Simulation summary

1. monoclinic Tb2NdK3Te6 (space group C2/m): HSE (remark: 4f levels left out) calculated energy band gap 1.88 eV
2. KAgTe (space group P63/mmc): HSE calculated energy band gap 1.42 eV
3. monoclinic PdNiLa2O6 (space group C2/m): HSE calculated energy band gap 2.89 eV
4. monoclinic GaNaK2Br4 (space group P2/m): HSE calculated energy band gap 4.07 eV
5. RbNaPaS3 (space group P21/m): r2SCAN+rVV10 calculated energy band gap 0.56 eV
6. tetragonal SiTe2 (space group I-42d): GW (G0W0 from r2SCAN) calculated energy band gap 1.90 eV
7. Na4Pt3RhO8 (space group C2/m): HSE calculated energy band gap 1.17 eV
8. hexagonal Ni6Ca2P3 (space group P-62m): r²SCAN calculated energy band gap 0.00 eV